Simulation summary

Formula, System, Theory, Remark, "Solution energy at the lowest site (from the free gas, negative if bound, median over 5 cells) [eV]"
low-density a-SiO₂, one CO molecule, r²SCAN on r²SCAN+rVV10 geometries, not checked against measurements; the glass is a bond-switching model, -0.12